Q: What does GGA-PBEsol give for the (100) surface of ScNiSn (Pnma) (9.9 Å film)?
A: The density of states within about 0.2 eV of the Fermi energy is 0.617 states/eV per atom.

Q: What does HSE give for the (110) surface of ScHfZn$_2$ (Fm-3m) (thickness t = 4.6 Å)?
A: The density of states within about 0.2 eV of the Fermi energy is 0.644 states/eV per atom.

Task: estimate the r²SCAN result for a (101) film of Ti$_3$MoCo$_2$ (~9 Å thick ({310} of the parent cubic lattice), outermost Co replaced by Rh).
Answer: density of states within about 0.2 eV of the Fermi energy 0.698 states/eV per atom, spin polarization near the Fermi level 35.05 % and highest spin magnetic moment among all atomic sites 1.396 Bohr magnetons

Task: estimate the MS-PBEl result for Ti5Se4 (I4/m).
Answer: density of states within about 0.2 eV of the Fermi energy 0.716 states/eV per atom

Q: What does r²SCAN give for Pt$_2$Ni$_5$ (I4/mmm)?
A: The density of states within about 0.2 eV of the Fermi energy is 1.120 states/eV per atom, the spin polarization near the Fermi level is -70.08 % and the highest spin magnetic moment among all atomic sites is 0.800 Bohr magnetons.

Task: estimate the rMS-RPBEl result for a (100) film of TaVMo (thickness ≈ 8 Å, indices referred to the ordered cell, Cr substituted for the outermost V).
Answer: density of states within about 0.2 eV of the Fermi energy 0.837 states/eV per atom, spin polarization near the Fermi level 23.30 % and highest spin magnetic moment among all atomic sites 2.935 Bohr magnetons

Task: estimate the HSE result for the (010) surface of Hf$_3$ZrC$_2$N$_2$ (C2/m) (thickness t = 8.1 Å).
Answer: density of states within about 0.2 eV of the Fermi energy 0.261 states/eV per atom

Task: estimate the GGA-PBEsol result for the (11-20) surface of LaNiGa (P6$_3$/mmc) (thickness t = 8.5 Å).
Answer: density of states within about 0.2 eV of the Fermi energy 0.752 states/eV per atom